Simulation summary

With rev-vdW-DF2, we obtain for the reaction Ir(cod)(Cp)* → Ir(cod)* + (Cp)* on Ir(111) precovered with 5.6 NH per nm² (1.61 nm² cell, cod: 1,5-cyclooctadiene) (remark: the layer has a lower arrangement that the search missed; the search may have missed a lower arrangement of the layer; the saddle is mainly another motion than the bond's breaking) a r(Ir···C) of the scissile bond in the transition structure of 2.27 angstrom, a magnitude of the TS imaginary frequency with the slab atoms held fixed of 59 1/cm, a net adsorbate charge at the transition state from Bader analysis of -0.05 e and a zero-point energy contribution to the forward activation barrier of -0.15 eV.

Calculations on the reaction IrCl(CO)3* → IrCl(CO)2* + CO* on Si-terminated IrSi(011) (axes b < a < c) precovered with 7.6 CH3 per nm² (1.57 nm² cell) with rev-vdW-DF2 (remark: the layer rearranges into a higher form than its reference, and a lower one may exist) yield a r(Ir···C) of the scissile bond in the transition structure of 2.54 angstrom, a magnitude of the TS imaginary frequency with the slab atoms held fixed of 88 1/cm, a net adsorbate charge at the transition state from Bader analysis of -1.11 e and a zero-point energy contribution to the forward activation barrier of -0.01 eV.